Computed values

[HSE06, of the electrons alone, at long wavelengths] LiSc(CN2)2 [C2/m]: optical birefringence = 0.703, real part of the refractive index = 1.958
[r2SCAN+rVV10] Ca(OH)Br [P6₃mc]: mean atomic volume = 17.1 A^3/atom
[r2SCAN+U] Li₁₆Hf₈WMo₇O₄₈ [P1]: formation energy = -2.71 eV atom⁻¹
[r2SCAN+rVV10] Sr₂CaP₂ [Cmc2₁]: net spin moment = 0.00 μ_B/atom
[strained cells' levels (r2SCAN, without spin-orbit coupling)] Zn₂AuInSn₂Te₈ [P4̄], temperature: 600, bands: hse06, carriers: electrons, doping: 19: electron DP constant = 1.3 eV
[r2SCAN+rVV10] Cs₂Cd₂Te₃ [I4/m]: mean atomic volume = 46.1 A^3/atom
[r2SCAN+rVV10] Al₂PSe [P3̄m1]: mean atomic volume = 22.9 A^3/atom
[r2SCAN+U] MoO₃ [I4/m], temperature: 300: r²SCAN+U Boltzmann transport lattice thermal conductivity κ_lat along [001] at 300 K = 8.80 W/mK
[r2SCAN] Fe₉Ga₂Ge₃Te₈ [P6̄m2]: modulus of rigidity = 14 GPa, Young's modulus E = 38 GPa
[r2SCAN, for the best-conducting or the mean polarisation] AcTiO₃ [Pm3̄m]: lowest plasmon energy ħω_p (highest-conductivity or averaged polarization) = 2.01 eV
[r2SCAN] HfTa₃N₄ [P6̄m2]: formation energy = -1.35 eV atom⁻¹
[LDA] CaCoB₄ [Cmmm]: modulus of rigidity = 181 GPa, Young's modulus E = 420 GPa
[r2SCAN's bands fitted to HSE06's (with spin-orbit coupling)] Sn₃TeSe₂ [Pnma], temperature: 600, bands: hse06, carriers: electrons, doping: 19: electronic band gap used (HSE06 hybrid functional, spin-orbit effects included) = 0.68 eV
[r2SCAN+rVV10] CaPbSnTe₃ [I4mm]: net spin moment = 0.00 μ_B/atom
[Boltzmann equation in PET-MAD, on a structure that the potential relaxed and DFT didn't] HgSbO3 [P41212], temperature: 300: Tr(κL)/3 at 300 K (BTE, ML interatomic potential) = 1.04 W/mK, lattice thermal conductivity (LTC) along the highest-LTC direction, MLFF-based BTE, 300 K = 1.21 W/mK, lowest principal lattice thermal conductivity (LTC) at 300 K from a phonon BTE calculation with a machine learning potential (MLP) = 0.96 W/mK, MLIP-based Boltzmann-transport lattice thermal conductivity anisotropy (highest/lowest direction) at 300 K = 1.26, average isotopically pure lattice thermal conductivity at 300 K (BTE, machine-learning potential) = 1.04 W/mK, average phonon linewidth-to-frequency ratio at 300 K from the Boltzmann transport equation with a machine-learned interatomic potential = 6.08 %
[G0W0 from r2SCAN] SiO(SeO₃) [Pna2₁]: minimum vertical gap from one-shot GW before the excitonic correction = 7.45 eV
[r2SCAN] pyrite-type PdF₂: density ρ = 6.33 g cm⁻³, energy above the convex hull of competing phases = -95 meV/atom, cohesive energy (E_coh) = 3.37 eV atom⁻¹ [measured: PdF2 (phase not stated): density = 5.76 g/cm³, cohesive energy = 3.46 eV per atom (heats of formation)]
[r2SCAN+rVV10] InGa₂AlSb₄ [P4̄2m]: mean atomic volume = 30.1 A^3/atom
[the Bethe-Salpeter equation (on r2SCAN's bands)] Na₉CoGe₆O₁₈ [R3c]: lowest singlet exciton binding energy from the Bethe–Salpeter equation = 3.085 eV, offset above S1 of the lowest singlet exciton that is not optically dark = 2563 meV, singlet–triplet exchange splitting of the lowest exciton = 734.4 meV
[HSE06] In₂(PO₄)F [Pna2₁]: net spin moment = 0.00 μ_B/atom
[PBEsol] half-Heusler ScPtSb: compression modulus = 125 GPa
[Boltzmann equation in r2SCAN+rVV10] AlP [P63mc], temperature: 300: direction-averaged lattice thermal conductivity κL at 300 K from dispersion-corrected r2SCAN = 85.8 W/mK, lowest directional κL at 300 K (r2SCAN, phonon BTE) = 76.20 W/mK, ratio of κL in the most conductive direction to that in the least conductive at 300 K (Boltzmann transport, r²SCAN) = 1.19, average phonon linewidth-to-frequency ratio at 300 K from the Boltzmann transport equation with r2SCAN = 0.30 %, coherence fraction κC/(κP + κC) at 300 K from r2SCAN BTE calculations = 0.00 % [measured: AlP (sphalerite, F-43m): thermal conductivity = 92 W/(m K) (300 K)]
[Boltzmann equation in r2SCAN+U+rVV10] NbMoF₈ [Cmmm], temperature: 300 (remark: without scattering by spins): κl,avg (300 K, phonon BTE, r2SCAN+U) = 4.08 W/mK, phonon thermal conductivity at 300 K in the direction of poorest heat conduction, from r2SCAN+U with van der Waals interactions = 1.73 W/mK, lattice thermal conductivity anisotropy κ_max/κ_min at 300 K (r2SCAN+U, BTE) = 3.07
[r2SCAN] Zn₂Ge₃O₈ [P4₃32], (100)-oriented surface (remark: may be polar): surface energy = 1.76 J/m²